First-principles data

r2SCAN+rVV10 gives initially clean NiAl(110) after adsorption of 13.0 N atoms per nm² (0.92 nm² cell) (remark: a rebuilt layer, which a real surface needn't reach) a mean Bader charge before the modification (surface Ni bonded to 1 N of the added atoms) of -1.79 e, a mean Bader charge after the modification (surface Ni bonded to 1 N of the added atoms) of -0.65 e, a mean length of the intact back bonds to Al before the modification (surface Ni bonded to 1 N of the added atoms) of 2.466 Å and a mean length of the intact back bonds to Al after the modification (surface Ni bonded to 1 N of the added atoms) of 2.571 Å.

LC-ωPBE-D3(BJ)/SMD//B3LYP-D4 with no outer waters gives the aqueous conversion of [InF3(OH)(H2O)2]⁻ (octahedral, singlet) to [InF3(OH)]⁻ (tetrahedral, singlet) (balanced by liquid water) (remark: not checked against measurements) a standard Gibbs energy change at 25 °C of -3.3 kJ/mol.

LAK with a full core hole on r2SCAN geometries predicts that an O atom (neighbours Zn at 1.90 Å (which has 3 O), Ga at 1.93 Å (5 O), In at 2.16 Å (4 O); 2.15 Å from the defect) at an O vacancy (charge +2; the missing O was bonded to 1 In and 3 Zn; nearest metals In at 1.6 Å, Zn at 2.5 Å, Zn at 2.5 Å, Zn at 2.7 Å and Ga at 3.0 Å) in amorphous indium gallium zinc oxide with an atomic ratio of In:Ga:Zn = 1:1:4 (1 eV broadening, energy scale calibrated to ZnO's measured peak) (remark: such values missed their lab check; a learned potential made the glass) has a peak energy of the O K-edge absorption (5th of 5 peaks) of 544.0 eV.

CCSD(T)//PBE0-D3(BJ) predicts that the gas-phase reaction Zn(acnac)2 → Zn(acnac) + acnac (acnac: 4-methylamino-3-penten-2-onato) (remark: not checked against measurements) has a bond dissociation enthalpy at 298 K of 426.2 kJ/mol.

r2SCAN+rVV10 on rescaled r2SCAN geometries predicts that H_i in Ru [#194] (under 1 bar of H2, if no compound forms) has a log10 of the solubility in H atoms per host atom (100 °C) of -7.0, a log10 of the solubility in H atoms per host atom (400 °C) of -5.4 and a log10 of the solubility in H atoms per host atom (800 °C) of -4.7.

rev-vdW-DF2 gives the reaction Mo(N(CH3)2)2(NH2)* → Mo(HN(CH3)2)(N(CH3)2)(NH)* on Mo/N-terminated β-Mo2N(001) a N-H distance in the transition state (breaking bond) of 1.27 Å, a N-H distance in the transition state (forming bond) of 1.37 Å, a magnitude of the transition state's imaginary frequency (rigid slab) of 1462 cm-1, a net Bader charge on the adsorbate in the transition state of -0.53 e and a zero-point correction to the forward barrier of -0.14 eV.

DFT (LDA) gives polar orthorhombic (Pca21) ZrO2 with Ca on 3.12% of the cation sites and compensating vacancies on 1.56% of the O sites ((111) film at 0% biaxial strain, one quasi-random Zr31CaO63 cell, single domain, axis 1 the long one and 3 along the polarization as counted from fluorite) (remark: not checked against measurements) a piezoelectric constant d33,f of a clamped film (along its normal) of -1.76 pm/V.

r2SCAN+rVV10 gives the reaction Hf(Me2amd)2* + F* + H(Me2amd)(g) → Hf(Me2amd)3* + HF(g) (Me2amd = N,N'-dimethylacetamidinate) at a top Hf atom (originally bonded to 6 F) on (100)-oriented HfF4 surface (1.52 nm² cell) (remark: not checked against measurements; a state may be metastable) a reaction energy of the ligand's uptake of 1.01 eV.

ωB97M-V/SMD//B3LYP-D4 with no outer waters predicts that aqueous [GeF4(OH)(H2O)]⁻ (octahedral, singlet) has an intrinsic atomic orbital charge on Ge of 1.85 e, a mean intrinsic atomic orbital charge per F ligand of -0.63 e, an intrinsic atomic orbital charge on the hydroxide ligand of -0.52 e, an intrinsic atomic orbital charge on the water ligand of 0.21 e and an intrinsic atomic orbital charge on the most positive H of 0.442 e.

DFT-HSE06 predicts that an O vacancy holding one H in amorphous Ga-Zn oxide (Ga:Zn = 1:5) (mean over 5 sites with 4 Zn around the site) (remark: a learned potential made the glass; not checked against measurements) has a reaction energy per H of filling the vacancy from H2 gas (negative if favourable) (charge 0 when empty and +1 when filled, Fermi level at the conduction band minimum) of -0.14 eV and a reaction energy per H of filling the vacancy from H2 gas (negative if favourable) (charge +2 when empty and +1 when filled, Fermi level at the conduction band minimum) of -1.15 eV.

HSE06 on r2SCAN geometries predicts that an O atom (neighbours Ga at 1.86 Å (which has 4 O), Zn at 1.99 Å (4 O), In at 2.13 Å (5 O); 1.7 Å from the defect) at an O vacancy (charge +2; the missing O was bonded to 1 In, 1 Ga and 1 Zn; nearest metals Zn at 2.0 Å, In at 2.3 Å, Ga at 2.9 Å, Zn at 3.2 Å and Ga at 3.3 Å) in low-density amorphous structure of InGaZnO4 at 4.75 grams per cubic centimetre (remark: such values missed their lab check; a learned potential made the glass) has a quadrupole coupling C_Q of ¹⁷O of 5.85 MHz and a field-gradient asymmetry η of 0.51.

PBE0-D3(BJ)//ωB97X-D3(BJ) predicts that the gas-phase electron–TaClBr collision process yielding the TaBr⁺ fragment ion, a neutral Cl atom and 2 free electrons (remark: not checked against measurements; a ground state's spin is unsure) has a thermochemical threshold energy at 0 K of 12.46 eV.